Calculations on platinum(II) sulfide in P4_2/m (-0.75% biaxial strain in the (001) plane) with r2SCAN (remark: without LO-TO splitting) yield a highest optical phonon frequency at Γ of 444 cm-1. Calculations on V4WZr in F-43m with MACE-MPA-0 (machine-learned potential) (remark: without LO-TO splitting) yield a highest optical phonon frequency at Γ of 280 cm-1. Calculations on AgLiTe in Pnma (on the lattice of NaLiTe) with r2SCAN (remark: without LO-TO splitting) yield a highest optical phonon frequency at Γ of 317 cm-1. Calculations on ditantalum nitride in P6_3/mmc with HSE06 (remark: without LO-TO splitting) yield a highest optical phonon frequency at Γ of 599 cm-1. With PBEsol, we obtain for GaIrZr4 in I422 (remark: without LO-TO splitting) a highest optical phonon frequency at Γ of 248 cm-1. With r2SCAN, we obtain for chalcopyrite MgSnAs2 in I-42d (remark: without LO-TO splitting) a highest optical phonon frequency at Γ of 289 cm-1. With GFN1-xTB (tight binding), we obtain for SeZr in P4/nmm (remark: doubtful: it relaxed to a cell whose proportions differ from the given one's by over 8%; without LO-TO splitting) a highest optical phonon frequency at Γ of 139 cm-1. Calculations on H6KRhSr in F-43m (+3% biaxial strain in the (110) plane) with r²SCAN+D3(BJ)-ATM (remark: without LO-TO splitting) yield a highest optical phonon frequency at Γ of 1896 cm-1. With PBEsol, we obtain for NiRhAl2 in P3m1 (remark: without LO-TO splitting) a highest optical phonon frequency at Γ of 385 cm-1. Calculations on Ti6CN5 in P-6m2 with PET-OMat-S (machine-learned potential) (remark: without LO-TO splitting) yield a highest optical phonon frequency at Γ of 658 cm-1. With vdW-DF3-opt2, we obtain for KNa2VO4 in I-42m (at 7.5 GPa) (remark: without LO-TO splitting) a highest optical phonon frequency at Γ of 836 cm-1. With r2SCAN, we obtain for ThSi2-type yttrium disilicide (+3% uniaxial strain along [100], other dimensions held) (remark: without LO-TO splitting) a highest optical phonon frequency at Γ of 399 cm-1. With r2SCAN, we obtain for Fe2NaS4Tl in C2 (remark: doubtful: it relaxed to a cell whose proportions differ from the given one's by over 8%; without LO-TO splitting) a highest optical phonon frequency at Γ of 384 cm-1. Calculations on RbSeTl in R3m (on the lattice of RbTlS) with r2SCAN (remark: without LO-TO splitting) yield a highest optical phonon frequency at Γ of 150 cm-1. Calculations on Na2NbO4Tl in I-42m (-3% biaxial strain in the (001) plane, other dimensions held) with r2SCAN (remark: without LO-TO splitting) yield a highest optical phonon frequency at Γ of 822 cm-1. With PET-OMat-S (machine-learned potential), we obtain for Li2MgSiTe4 in I-42m (remark: without LO-TO splitting) a highest optical phonon frequency at Γ of 368 cm-1. Calculations on Co2Ge2Zr in I4/mmm (-0.8% biaxial strain in the (110) plane) with r2SCAN (remark: without LO-TO splitting) yield a highest optical phonon frequency at Γ of 341 cm-1. With PBEsol, we obtain for CdO4Zn3 in R3m (remark: without LO-TO splitting) a highest optical phonon frequency at Γ of 566 cm-1. Calculations on GaNb4Si in I422 with MACE-MPA-0 (machine-learned potential) (remark: without LO-TO splitting) yield a highest optical phonon frequency at Γ of 309 cm-1. With r²SCAN+D3(BJ), we obtain for gray arsenic in R-3m (-2% uniaxial strain along [11-20]) (remark: without LO-TO splitting) a highest optical phonon frequency at Γ of 264 cm-1. Experiment gives unstrained As (A7, R-3m) a highest zone-centre phonon of 257 cm⁻¹ (A1g mode, approximate, Raman spectroscopy). With PBEsol, we obtain for AsBiNbTa in Pmm2 (remark: without LO-TO splitting) a highest optical phonon frequency at Γ of 251 cm-1. With r2SCAN, we obtain for Fe3Co4Ge in P4/mmm (at 2 GPa) (remark: without LO-TO splitting) a highest optical phonon frequency at Γ of 309 cm-1. Calculations on BrCl3Cs2I2Pb2 in Amm2 (+5.4% shear strain between [100] and [001]) with HSE06 (remark: without LO-TO splitting) yield a highest optical phonon frequency at Γ of 214 cm-1. Calculations on KScS2 in P-3m1 with HSE06 (remark: without LO-TO splitting) yield a highest optical phonon frequency at Γ of 350 cm-1.